1. Cr4Ru (I4/m), -2% biaxial strain in the (001) plane: MS-PBEl N(E) within ~0.2 eV of E$_F$ 1.011 states/eV per atom, strain energy 16.26 meV atom⁻¹, average in-plane stress (σ$_{xx}$ + σ$_{yy}$)/2 (tensile > 0) -11.60 GPa
2. YScAuAg (P4mm, no. 99): SCAN+rVV10 N(E) within ~0.2 eV of E$_F$ 0.609 states/eV per atom, average Fermi velocity 5.305 10⁵ m/s
3. Al$_4$NP$_2$Bi (Pmm2, no. 25), using the Ga$_4$NP$_2$Bi cell parameters: PET-OMAD-S (machine-learned potential) (remark: without LO-TO splitting) highest optical phonon frequency at Γ 470 1/cm
4. tricalcium dinitride (P6$_3$/mmc, no. 194): r²SCAN ρ 2.576 g/cm³, nearest-neighbor distance averaged over all atoms 2.380 Å, lattice constant a 3.996 Å, length of lattice vector c 13.82 Å, average distance from the Ca site to its first coordination shell 2.451 Å [experiment: Ca3N2 (Ia-3): density = 2.63 g/cm³ (given as specific gravity)]
5. trizirconium tetranitride (R$\bar{3}$m, no. 166): PET-OMAD-S (machine-learned potential) heat of formation -1.7 eV atom⁻¹
6. ZnAl$_3$ (C2/m, no. 12): PET-MAD-S 1.6 (machine-learned potential) lowest zone-center optical phonon frequency (negative if imaginary) 67.45 1/cm
7. BeCd4SeTe4 (R3m): vdW-DF3-opt1 (remark: doubtful: it includes the strain energy of another functional's geometry) heat of formation -0.4 eV atom⁻¹
8. Ag$_2$Cu$_3$Zn (P4/mmm, no. 123): DFT-LDA heat of formation 0.0 eV atom⁻¹
9. TaGa (Cmcm, no. 63): HSE volume 16 Å^3/atom
10. SrCu2SiS4 (I-42m): HISS (remark: without LO-TO splitting) highest optical phonon frequency at Γ 548 1/cm
11. Fr$_2$NaGaClF$_5$ (I4mm, no. 107): r²SCAN (remark: doubtful: the cell and its end members may not have kept one structure) Fr$_2$NaGaF$_6$–Fr$_2$NaGaCl$_6$ mixing energy (Fm$\bar{3}$m endmembers as reference) 49.33 meV atom⁻¹
12. xenotime-type gadolinium(III) arsenate, sheared by +3.38% between the [110] and [001] axes: PET-OMat-S (machine-learned potential) lowest zone-center optical phonon frequency (negative if imaginary) 82.96 1/cm
13. Cs$_2$CaMg$_2$S$_4$ (C2/m, no. 12): r²SCAN ρ 3.140 g/cm³, nearest-neighbor distance averaged over all atoms 2.721 Å, lattice constant a 15.87 Å, lattice constant b 4.177 Å, length of lattice vector c 8.093 Å, lattice angle β of the conventional cell 107.8 deg
14. WReTeSe$_3$ (Pmn2$_1$, no. 31): HSE (remark: doubtful: it includes the strain energy of another functional's geometry) heat of formation -0.3 eV atom⁻¹
15. SrRu2SiP (I4mm): r²SCAN N(E) within ~0.4 eV of E$_F$ 0.420 states/eV per atom
16. MgHgTeSe (Cm): DFT-LDA reciprocal of the direction-averaged inverse hole effective mass 0.215 m₀, MgHgSe$_2$–MgHgTe$_2$ mixing energy (Cm endmembers as reference) -10.83 meV atom⁻¹
17. Au$_4$H$_4$SeS$_3$ (Cm, no. 8): PET-OMat-S+D3(BJ) (machine-learned potential) (remark: doubtful: the cell and its end members may not have kept one structure) AuHS–AuHSe mixing energy (Aem2 endmembers as reference) 3.688 meV atom⁻¹
18. scandium(II) oxide (P6$_3$/mmc, no. 194): MS-B86bl N(E) within ~0.2 eV of E$_F$ 0.325 states/eV per atom
19. CuAlGaO$_4$ (Imma, no. 74): GGA-PBEsol volume 10 Å^3/atom
20. AgBC$_4$P$_2$N$_2$ (Cmm2, no. 35): r²SCAN reciprocal of the direction-averaged inverse hole effective mass 1.774 m₀, maximum phonon frequency at Γ (simulation cell) 2308 1/cm
21. HfZrTiTeS$_5$ (P1, no. 1): r2SCAN+D3(BJ) reciprocal of the direction-averaged inverse hole effective mass 0.371 m₀, maximum phonon frequency at Γ (simulation cell) 329.1 1/cm, HfZrTiS$_6$–HfZrTiTe$_6$ mixing energy (R3 endmembers as reference) 10.71 meV atom⁻¹
22. Mg$_2$ScWS$_3$O$_3$ (P1, no. 1): HISS volume 16 Å^3/atom
23. HfZrTa2Ge2 (I4mm): WC computed energy gap 0.0 eV
24. Ta$_3$Pt (Pm$\bar{3}$n, no. 223): MACE-MPA-0 (machine-learned potential) bulk modulus B 305 GPa
25. Sc$_2$ZnGa (Fm$\bar{3}$m, no. 225): HSE N(E) within ~0.2 eV of E$_F$ 0.454 states/eV per atom, average Fermi velocity 4.706 10⁵ m/s
26. AuBiO$_2$ (C2/m, no. 12): SevenNet-0 (machine-learned potential) modulus of rigidity (Hill average) 13.65 GPa, Young's modulus (Voigt–Reuss–Hill average) 37.53 GPa, Poisson's ratio ν$_H$ in the Hill approximation 0.374, longitudinal sound velocity v$_l$ (polycrystalline) 2.641 km/s, polycrystalline shear wave velocity 1.184 km/s, θ$_D$ from the mean sound velocity 149.9 K
27. NaPbSb (F$\bar{4}$3m, no. 216): r2SCAN+D3(BJ) volume 34 Å^3/atom
28. In$_3$Al$_3$PN$_5$ (P3m1, no. 156): GGA-PBEsol N(E) within ~0.4 eV of E$_F$ 0.146 states/eV per atom, modulus of rigidity (Hill average) 50.24 GPa, Young's modulus (Voigt–Reuss–Hill average) 134.0 GPa, single-crystal elastic constant C11 198.3 GPa, single-crystal elastic constant C12 79.54 GPa, single-crystal elastic constant C13 102.7 GPa
29. Ag$_2$Ga$_2$SSe$_3$ (C2, no. 5), (001)-plane biaxial strain: +0.8%: r²SCAN (remark: without LO-TO splitting) highest optical phonon frequency at Γ 333 1/cm
30. NaScBi2O6 (R3): r2SCAN+D3(BJ)-ATM (remark: doubtful) static ε$_r$ 22
31. zinc-blende boron monophosphide (F$\bar{4}$3m, no. 216), -2% strain applied along the [110] axis: WC strain energy 6.093 meV atom⁻¹, applied uniaxial stress (σ > 0 for tension) -8.099 GPa
32. Nb$_4$Co$_3$Ir (I4/mmm, no. 139): HSE12s N(E) within ~0.4 eV of E$_F$ 0.854 states/eV per atom, maximum phonon frequency at Γ (simulation cell) 278.1 1/cm, NbIr–NbCo mixing energy (P4/mmm endmembers as reference) 7.119 meV atom⁻¹